Crystal, Space group, Case, Method, Remark, Result
Hf₄InN₃, "P6₃/mmc, hexagonal", "O(N) defect (site 2 of 2), 1/18 substitution", r2SCAN+D3(BJ)-ATM, -, substitutional energy -0.5 eV
RbGaBiH, "P3m1, trigonal", "Se(Bi) defect, 1/9 substitution", DFT-HSE06, -, calculated ε(lowest unoccupied) − ε(highest occupied) 0.000 eV
Pb8S2Te5Se, P2/m, -, DFT-PBEsol, -, mean atomic volume 31 Å³ per atom
Sc3BiTe2, Immm, "(001) surface, 6.2 Å film", DFT-HSE06, -, vacuum work function 3.0 eV
MgPtPdGe, "F-43m, cubic", "Al(Ge) defect, 1/8 substitution", DFT-r2SCAN, -, cell parameter a 6.240 Å; average nearest-neighbor distance at the 8-coordinate dopant site 2.652 Å; change in cell volume per atom -0.506 %
MnFePt₂Ni₄, "C2/m, monoclinic", "Al(Fe) defect, 1/4 substitution", PBEsol+DMFT, -, largest local d moment surviving at long times in the paramagnet 3.522 Bohr magnetons; largest equal-time local magnetic moment of any d shell 3.685 Bohr magnetons
Ga₂AlN₂As, "Imm2, orthorhombic", -, DFT-PBEsol, without LO-TO splitting, maximum zone-center phonon frequency (no LO-TO splitting) 590 cm-1
La₃ZnN, "R-3c, rhombohedral", "F(N) defect, 1/6 substitution", DFT-PBEsol, -, DOS within ~0.4 eV of EF 0.751 states/eV per atom
Y₂Au₂In, "P4/mbm, tetragonal", "neutral Yᵢ defect, 30-atom supercell, referenced to the pure elements", DFT-r2SCAN, -, defect formation energy 1.4 eV
Cs4CaF5, I4/m, "(001) surface, 4.5 Å film", DFT-r2SCAN, doubtful, DOS within ~0.2 eV of EF 0.308 states/eV per atom
lithium zinc germanate, "Pmn2₁, orthorhombic", -, DFT-r2SCAN, -, cell parameter a 6.229 Å; b-axis length 5.465 Å; c-axis lattice parameter 5.025 Å
Ti2Ni3Cu3, R32, "(10-10) surface, 9.8 Å film", DFT-r2SCAN, -, nearest-neighbor distance averaged over all atoms 2.388 Å; distance between the top and bottom atomic planes of the slab 8.388 Å; minimum nearest-neighbour distance 2.331 Å
Hf2Zr2NbS10, P-3m1, "neutral S-on-Zr antisite, 45-atom cell", r2SCAN+D3(BJ), -, DOS within ~0.4 eV of EF 0.204 states/eV per atom
In₂GaAlP₄, "Pc, monoclinic", "neutral V(Al) defect, 32-atom supercell, referenced to the pure elements", DFT-PBEsol, doubtful: a label or description may not fit the structure that was computed, defect formation energy 3.4 eV
Co2PtPd, P4/mmm, -, DFT-HSE06, "doubtful: the cells may be in different spin or electronic states, so their differences needn't come from the stated change", DOS within ~0.2 eV of EF 0.456 states/eV per atom; degree of spin polarisation around EF -52.39 %; largest atomic spin magnetic moment 2.411 Bohr magnetons
barium oxide (10-10) surface, "P6₃/mmc, hexagonal", d_slab = 3.9 Å, DFT-r2SCAN, -, specific surface energy 0.4 J m⁻²